Computed values

r²SCAN+rVV10 predicts that Cu₄In₃AlSe₈ (P1) has a ΔH_f of -0.58 eV/atom.

r²SCAN predicts that Bi₃AsSe₃ (R3m) has a density of 7.49 g/cm^3, a decomposition energy (negative if stable) of 22 meV per atom and an atomization energy per atom of 2.77 eV/atom.

derived from HSE06, and from the study of a defect (r²SCAN+rVV10, against HSE06's band edges) predicts that a silver atom occupying a cadmium lattice site (AgCd) in wurtzite CdTe has a defect formation energy of ionised silver at the valence band edge of 1.07 eV.

r²SCAN gives bromine at an interstitial site (Brᵢ) in Cr3Si-type Nb₃Si an excess volume of the cell with one added Br atom over the pristine cell of 26.8 Å^3 and a M_tot(host cell + one Br atom) − M_tot(host cell) of 0.00 μB.